DFT results

an O vacancy with added 2 F near the interface of monoclinic HfO2(001) on amorphous SiO2, 0.7 Å into the monoclinic HfO2 from interface 1 / r2SCAN (remark: one site in one model; shallow levels aren't counted; includes a wider rearrangement of the stack) / most stable charge state for E_F at the valence band maximum of monoclinic HfO₂: 2 e / charge state of lowest formation energy, Fermi level at the CBM of monoclinic HfO₂: 0.00 e
α-quartz silica, Ge_Si-Sn_Si complex, net spin 0 μB at charge 0 and 1 μB at charge -1 / HISS (remark: the same atoms are lower as another defect; this method missed its lab check) / (-/0) defect level above the top of the valence band: 7.01 eV / (-/0) defect level below the bottom of the conduction band: 1.96 eV
cubic yttria, Zr_Y-V_Y complex, charge -1, spin 1/2, on the Y site with 6 O at a mean 2.28 Å and the Y site with 6 O at a mean 2.28 Å, about C1 symmetry, nucleus: Y with 6 O at 2.20 to 2.37 Å, 2.28 Å from the atom with the most spin / PBEsol on HSE06 geometries (remark: this charge is never the stable one) / site spin magnetisation (Voronoi-cell integration): -0.010 electrons
product complex for the gas-phase protonolysis reaction Si(OCH₃)₂(OH)₂ + H₂O → Si(OCH₃)(OH)₃ + CH₃OH, singlet / r²SCAN-D4//ωB97X-D3(BJ) (remark: not checked against measurements) / enthalpy change from the free reactants at 298 K: -34.2 kJ mol⁻¹
elementary step CH₃* + O* → CH₂* + OH* on Rh(100) / rev-vdW-DF2 (remark: this method missed its lab check) / ΔE‡ from the separately adsorbed reactants: 0.95 eV
m-hafnia, In_Hf-Sc_Hf complex, charge -1, spin 1/2, about C1 symmetry, nucleus: Hf with 7 O at 2.05 to 2.25 Å, 2.1 Å from the atom with the most spin / HSE06 (remark: a lower, rearranged state exists; the isotropic part lacks core polarization) / ¹⁷⁷Hf principal hyperfine coupling constant (smallest in magnitude): -17.4 MHz / hafnium-177 hyperfine interaction tensor eigenvalue with the middle absolute value: -17.8 MHz / ¹⁷⁷Hf A-tensor eigenvalue of largest magnitude: -19.8 MHz
the gas-phase ion-pair formation e⁻ + Si(NMe2)3(OEt) → Si(NMe2)2(OEt)⁻ + NMe2⁺ (rearranged) + e⁻ / B2GP-PLYP-D3(BJ)//ωB97X-D3(BJ) (remark: not checked against measurements) / reaction threshold energy from thermochemistry at 0 K: 8.95 eV
sapphire (aluminum oxide), La_Al-Mg_Al complex, in its lowest form at each charge / r2SCAN (remark: the supercell may bias an open shell's anisotropy; not checked against measurements) / slope of the defect formation energy versus biaxial strain in the (001) plane (tensile positive) for charge state 0: -669 meV/% / strain derivative of the defect formation energy for uniaxial stress along [100] (tensile strain positive), charge state 0, minimum over defect orientations: -269 meV/% / rate of change of the formation energy with uniaxial-stress tensile strain along [100], q = 0, highest value over orientations: -210 meV/%
Ru(C2H5)F4 adsorbed on Al/Ru-terminated RuAl(110) / rev-vdW-DF2 (remark: some starts fell apart, so it may be short-lived) / minimum Ru(ads)-Ru(surf) bond distance: 2.40 Å / shortest Ru–Al bond length between adsorbate and surface: 3.10 Å / shortest F–Al bond length between adsorbate and surface: 1.82 Å / Ru–C bond length in the adsorbate: 2.08 Å / adsorbate C–C bond length: 1.51 Å / largest Ru-F bond length inside the adsorbate: 2.16 Å
bixbyite indium(III) oxide, Mg_In-V_In complex, on the In site with 6 O neighbours at a mean 2.18 Å and the In site with 6 O neighbours at a mean 2.19 Å, net spin 4 μB at charge +2 and 3 μB at charge +1 / HSE06 (remark: the same atoms are lower as another defect; such energies were too low in their lab check) / vertical emission energy for recombination of a conduction band electron with the defect in charge state +2: 1.10 eV
amorphous Ga-Zn-O with Ga:Zn = 2:1, Ga atom (bonded to 5 O; 3.92 Å from the defect) at an O vacancy holding one H (charge +1; as H on metal; the missing O was bonded to 2 Ga and 1 Zn; nearest metals Ga at 1.6 Å, Zn at 1.9 Å, Ga at 2.1 Å, Zn at 3.4 Å and Zn at 3.7 Å) / r2SCAN (remark: not checked against measurements; a learned potential made the glass; without the cell's charged background, about 0.2 eV higher per unit of positive charge; with the core hole its sign may differ) / initial-state Ga 1s core-level binding energy shift relative to the Ga average in the defect-free film: -0.49 eV / Ga 1s binding energy shift without final-state effects, relative to the same atom in the absence of the defect: -0.32 eV
SiHCl₃* → SiCl₃* + H* on Si-terminated C54-TiSi₂(111) with preadsorbed CH₃ at 8.8 nm⁻², 1.36 nm² cell / harmonic transition-state theory on r²SCAN+rVV10//rev-vdW-DF2 (remark: the same calculation in rev-vdW-DF2 missed its lab check on clean surfaces' barriers; the surface itself rearranges; the barrier may be too high, as the path starts above the reactants' lowest state; the layer rearranges into a higher form than its reference, and a lower one may exist; may include a further rebuilding of the surface; a lower path, on which other bonds change too, may exist; the barrier may be too low, as DFT didn't follow the whole path; may be too fast, as any rise to the separated fragments isn't counted) / log10 of the rate constant of the forward reaction in s⁻¹ at 200 °C: -5.5 / log10 of the rate constant of the forward reaction in s⁻¹ at 300 °C: -2.3 / log10 of the rate constant of the forward reaction in s⁻¹ at 400 °C: 0.0
β-Si₃N₄(0001), bare and reconstructed, one impact of a neutral 50 eV Ar atom, incident along the normal, aimed at a point 0.1 Å from the highest atom, which is N, on a line that passes 0.10 Å from N at the top and 1.47 Å from Si 0.6 Å below the top, slab at 0 K, depths below the host's highest atom, negative above it / r²SCAN molecular dynamics (remark: one trajectory, not a mean) / total kinetic energy of the slab atoms after 0.8 fs: 0.00 eV / total kinetic energy of the slab atoms after 5 fs: 0.00 eV / total kinetic energy of the slab atoms after 9.2 fs: 0.05 eV / total kinetic energy of the slab atoms after 13.5 fs: 1.15 eV / total kinetic energy of the slab atoms after 19.1 fs: 11.54 eV / total kinetic energy of the slab atoms after 27.4 fs: 25.93 eV
Mo(110) with no preadsorbed species, band of the antisymmetric C-H stretch of CH3 bonded to O (2 modes per cell) at the reacting site before the step OMe* → H2C=O* + H* (earlier: OMe is adsorbed alone), 1.1 nm² cell / rev-vdW-DF2 (remark: such values missed their lab check in r2SCAN+rVV10) / intensity-weighted band center in the harmonic approximation: 3015 1/cm
amorphous Ga-Zn-O with Ga:Zn = 1:1, Zn atom (with a share of the trapped electrons; neighbours O at 1.92, 2.04 and 2.14 Å; nearest metal Ga at 2.35 Å; 2.36 Å from the defect) at an O vacancy holding one H (charge -1; as H on metal; the missing O was bonded to 2 Ga and 1 Zn; nearest metals Ga at 1.8 Å, Ga at 1.8 Å, Zn at 2.4 Å, Zn at 3.0 Å and Zn at 3.3 Å) / r2SCAN (remark: a learned potential made the glass; metals trap two of the electrons) / defect-induced increase in the s-electron population of the atom's sphere: 0.09
bare AlN(101̄0) slab, etch step *AlCl + HCl(g) → *AlCl-Cl + H (on 1 N), where Cl is shared with Al (HCl splitting its H-Cl bond; once the site has reacted with 1 HCl), 0.93 nm² cell / rev-vdW-DF2//r²SCAN+rVV10 (remark: not checked against measurements; other bonds change too; the product isn't quite the equation's) / energy change on forming the product from the separated reactants: -2.77 eV
the reaction SiH3N(CH3)2* → SiH2N(CH3)2* + H* on Si-terminated CoSi2(111) precovered with 1.3 iPr-amd per nm², 1.49 nm² cell, iPr-amd: N,N'-diisopropylacetamidinate / rev-vdW-DF2 / r(Si···H) of the scissile bond in the transition structure: 1.55 Å / ν‡ (magnitude of the imaginary frequency, fixed slab): 245 1/cm / Bader charge on the adsorbate in the transition state (net): -0.36 e / zero-point energy contribution to the forward activation barrier: -0.06 eV
H-terminated Si(100)-(2×1) with one H per dimer atom, reaction Si-H* + SiH3Me → Si-SiH2Me* + H2 (ligand exchange on a hydrogen-ended surface), 1.18 nm² cell / transition-state theory on r²SCAN+rVV10 (remark: not checked against measurements; a lower path may exist) / log10 k for the surface reaction of the adsorbed reactant (k in s⁻¹, 300 °C): -9.2 / log10 k for the surface reaction of the adsorbed reactant (k in s⁻¹, 400 °C): -6.2
IrCl₃ adsorbed on Ir(111) with a precoverage of 7.8 CH₃ nm⁻², 1.03 nm² cell / optB88-vdW//rev-vdW-DF2 (remark: the same calculation in rev-vdW-DF2 missed its lab check on clean surfaces; it may split as it lands) / shift in adsorption energy vs. the clean surface (positive if weaker): 2.63 eV
cubic zinc-blende AlN with 25% of the cations substituted by Mg and 12.5% by V, stress-free, one quasi-random Al30Mg12V6N48 cell / r²SCAN+rVV10 (remark: not checked against measurements) / a lattice parameter: 4.456 Å
Ru(acac)2(CO)₂* → Ru(acac)(CO)₂* + acac* on Ru(0001) with 7.5 O nm⁻² preadsorbed, 1.59 nm² cell, acac: acetylacetonate / harmonic transition-state theory on r²SCAN+rVV10//rev-vdW-DF2 (remark: the same calculation in rev-vdW-DF2 missed its lab check on clean surfaces' barriers; only an estimate, as no saddle converged; may be too fast, as any rise to the separated fragments isn't counted) / log10 of the rate constant of the forward reaction in s⁻¹ at 200 °C: 4.1 / log10 of the rate constant of the forward reaction in s⁻¹ at 300 °C: 5.8 / log10 of the rate constant of the forward reaction in s⁻¹ at 400 °C: 7.1
amorphous In-Zn-O with In:Zn = 1:2, Zn atom (bonded to 4 O and 1 H; to 4 O without the defect; 1.74 Å from the defect) at an O vacancy with two H 4.1 and 4.2 Å away (charge 0; as two H on metals; the missing O was bonded to 4 In; the metals nearest to the vacant site are In at 2.3 Å, In at 2.6 Å, In at 2.6 Å, In at 2.8 Å and Zn at 3.0 Å) / r2SCAN (remark: such values missed their lab check; a learned potential made the glass) / ⁶⁷Zn quadrupolar coupling constant C_Q: -13.5 MHz / η_Q: 0.63
adsorbed SiBr₂ on the Mo–Si-terminated t-MoSi₂(110) surface (t = tetragonal) / RPBE//rev-vdW-DF2 (remark: the same calculation in rev-vdW-DF2 missed its lab check; some starts fell apart, so it may be short-lived) / adsorption energy (negative values indicate binding): -1.96 eV / E_form (ref. HBr(g), SiH₄(g), H₂(g)): -2.10 eV
S diffusion along the Σ5 (001) twist grain boundary in fcc Cu / r2SCAN (remark: this method missed its lab check) / E_segr vs the solute in its ground-state site in bulk Cu (<0 = bound): -0.70 eV
clean monoclinic ZrO₂(1̄11) slab, Cl atom (bonded to Mo; Cl-Mo 2.29 Å) of intact adsorbed MoOCl4, coverage 0.75 per nm² / r²SCAN ΔSCF on r²SCAN+rVV10 geometries (remark: not checked against measurements; partly dissociated, with a bond stretched by over 18%; less sure, as electrons probably drifted into a level that the hole pulls down) / Cl 2p3/2 binding energy minus that of Cl bonded to Mo in gaseous MoOCl₄: -2.21 eV / final-state contribution to the Cl 2p3/2 core-level shift relative to Cl bonded to Mo in gas-phase MoOCl₄: -1.17 eV
Ge (germanium) (space group Fd3̄m), interstitial Cr atom at a coherent twin interface on the (111) plane, charge +1, relative to its lowest site in the bulk / HSE06 on r²SCAN geometries (VASP) (remark: not checked against measurements) / site energy at 0.0 Å from the fault center with 6 Ge neighbors: -0.111 eV
bare (100) surface of MgO, ordered monolayer of C6H6O (R-OH → RO* + H*, R = phenyl, H* on a surface anion) / BEEF-vdW on rev-vdW-DF2 geometries (remark: this kind of calculation missed its lab check; at one density or more, protons moved, so the layer isn't quite the equation's product) / SAM packing density with the lowest energy per adsorbate (3.25 vs 3.79 vs 4.55): 3.25 molecules/nm²
tetragonal PTO (space group P4mm), point defect Nb_Ti / HSE06 (remark: a less sure level; may be too deep; less sure for a partly filled d or f shell; the host's gap is unsure; this method missed its lab check) / (0/+) defect level below the bottom of the conduction band: 0.29 eV
Ti5Si3 (space group P63/mcm), Br trapped at a vacancy of Si, Br next to 9 Ti and 2 Si, including the vacancy's formation, Br taken from HBr with release of H2, removed Si referred to the pure element / r²SCAN+rVV10 on rescaled r²SCAN geometries (remark: not checked against measurements) / heat of solution without zero-point correction: 2.20 eV / solution energy E_sol with r²SCAN ZPE: 2.21 eV
gas-phase abstraction Cu(acac)2 + O → Cu(CH₃C(O)CHC(CH₂)O)(acac) + OH, acac: acetylacetonate / PW6B95-D3(BJ)//ωB97X-D3(BJ) (remark: the same calculation in ωB97M-V missed its lab check on activation energies) / ΔH‡ for the quartet channel at T = 298 K referenced to the isolated reactants: 6.2 kJ mol⁻¹
lone Ca atom on free-standing graphene with a N–O alternately co-doped double vacancy (4 rim atoms substituted) / RPBE on r²SCAN+rVV10 geometries (remark: not checked against measurements; leaving the opening costs more) / energy barrier for passing through the monolayer from the landing site: 1.32 eV
Si-Ge bond breaking by HF₂⁻(aq) in SiGe modeled as a SiH₂(GeH₃)-GeH₃ cluster, 4 further explicit waters, etchant at 1 mol/L, an alternative to the lowest path found, associative path / LC-ωPBE-D3(BJ)/SMD//B3LYP-D4 (remark: this method missed its lab check; rough, as a constrained structure stands in for a saddle; ωB97M-V's barriers for Ge and SiGe are far above those from measured etch rates) / effective activation Gibbs energy at 25 °C (maximum rise above the lowest preceding minimum, reactants included): 105.0 kJ mol⁻¹